1. Zr3GeO8 (Pmmm), on the lattice of Zr3NbO8: DFT (r2SCAN) mean distance to the nearest neighbour 2.151 Å, mean distance from the Ge site to its 8 nearest neighbours 2.130 Å
2. Pb2SeTe (C2/m), atomic ordering with R-3m symmetry: PET-OMat-S (machine-learned potential) energy relative to the C2/m order -8.878 meV/atom